DFT results

Compound  System  Theory  Bond length d_F–Si to the substrate before the impulse [Å]  QTAIM charge of the kicked F atom prior to the kick [e]
p(2×2)-reconstructed Si(100) slab (initially adsorbate-free, tilted dimers) with HF added at an areal density of 6.8 nm⁻²  recoil ejection of F from the surface, PKA: outermost F with 1 F–Si bond to the surface, direction: outward normal, cell: 1.18 nm², temperature: 0 K  DFT-r2SCAN  1.58  -0.83